BaSr<sub>2</sub>Sc<sub>2</sub>O<sub>6</sub> (I4/mmm) by hybrid DFT (HSE06) => average electron effective mass 1.03 mₑ